Compound & System & Method & Distance from the sheet's mid-plane [Å] & Bader charge of Br [e] & Magnetic moment in the PAW sphere of Br [μB] & Shortest distance from the guest Br to the sheet's C [Å] & Largest displacement of an atom of the sheet [Å] & Net spin moment [μB] \\
\hline
one Br atom on free-standing graphene with a single C vacancy whose 3 rim atoms are replaced by N & sitting at the deepest site available to it & r²SCAN+rVV10 & 2.39 & -0.23 & 0.00 & 2.18 & 0.52 & 0.00 \\